Calculated properties

Q: What does PET-OMat-S (machine-learned potential) give for Te substituting for Sb (next to 1 Cu and 3 Mg) in SrMgCuSb2 (P3m1) (1 in 12)?
A: The substitution energy is -1.43 eV.

Q: What does PBE+D3 give for Pb substituting for In in a sheet of InGaSSe (1 in 9) (remark: doubtful)?
A: The WF is 5.01 eV.